Calculated properties

hybrid DFT (HSE06) run on CuScSSe (100) (C2/m), t_film = 12.4 Å finished: mean nearest-neighbour distance = 2.390 Å, film thickness t from the outermost nuclear positions = 10.38 Å, shortest interatomic distance d_min = 2.246 Å
hybrid DFT (HSE06) run on CsClF (110) (I4/mmm), t_film = 6.0 Å finished: mean nearest-neighbour distance = 2.470 Å, film thickness t from the outermost nuclear positions = 3.071 Å, shortest interatomic distance d_min = 2.051 Å
DFT (r2SCAN) run on RuIn3 intermetallic (P42/mnm), (100)-oriented surface, t_film = 17.5 Å finished: mean nearest-neighbour distance = 2.667 Å, film thickness t from the outermost nuclear positions = 15.89 Å, shortest interatomic distance d_min = 2.544 Å
DFT (r2SCAN) run on Rh2CeB2C (100) (I4/mmm), t_film = 5.7 Å finished: mean nearest-neighbour distance = 1.897 Å, film thickness t from the outermost nuclear positions = 3.795 Å, shortest interatomic distance d_min = 1.461 Å
DFT (r2SCAN) run on Ca3Pd2In3Ge (P-62m), (10-10) surface, 19.7 Å film finished: mean nearest-neighbour distance = 2.882 Å, film thickness t from the outermost nuclear positions = 18.28 Å, shortest interatomic distance d_min = 2.710 Å
DFT-PBEsol run on strontium zinc oxide SrZnO2 (Pna21), (010)-oriented surface, t_film = 10.8 Å finished: mean nearest-neighbour distance = 2.025 Å, film thickness t from the outermost nuclear positions = 9.250 Å, shortest interatomic distance d_min = 1.871 Å
DFT (r2SCAN) run on In3GaNAs3 (Cm), (010) surface, 6.0 Å film finished: mean nearest-neighbour distance = 2.298 Å, film thickness t from the outermost nuclear positions = 4.896 Å, shortest interatomic distance d_min = 1.846 Å
r²SCAN+D3(BJ) run on niobium titanium tin sulfide NbTi2Sn2S10 (C2/m), nanosheet, 2 layers thick finished: mean nearest-neighbour distance = 2.439 Å, out-of-plane distance between the outermost atoms = 8.809 Å, mean spacing of neighbouring layers = 5.810 Å
DFT (r2SCAN) run on V4W intermetallic (R-3m), (0001)-oriented surface, t_film = 13.0 Å finished: mean nearest-neighbour distance = 2.487 Å, film thickness t from the outermost nuclear positions = 11.51 Å, shortest interatomic distance d_min = 2.331 Å
hybrid DFT (HSE06) run on Bi2Ge2O7 (110) (C2/m), t_film = 17.0 Å finished: mean nearest-neighbour distance = 1.823 Å, film thickness t from the outermost nuclear positions = 15.84 Å, shortest interatomic distance d_min = 1.700 Å
DFT (r2SCAN) run on V2WCr3 intermetallic (Cmmm), (100)-oriented surface, t_film = 6.2 Å finished: mean nearest-neighbour distance = 2.497 Å, film thickness t from the outermost nuclear positions = 4.216 Å, shortest interatomic distance d_min = 2.483 Å
DFT-PBEsol run on MnFe (P-3m1), (10-10) surface, 8.5 Å film (remark: doubtful) finished: mean nearest-neighbour distance = 2.378 Å, film thickness t from the outermost nuclear positions = 6.926 Å, shortest interatomic distance d_min = 2.374 Å